{"compound": "cubic Ru", "space_group": "Fm-3m", "system": "under uniaxial tension along [210], all other stress components relaxed", "method": "r2SCAN", "tensile Cauchy stress σ at a strain of 1% [GPa]": 4.19, "tensile Cauchy stress σ at a strain of 2.5% [GPa]": 9.99, "tensile Cauchy stress σ at a strain of 5% [GPa]": 19.1}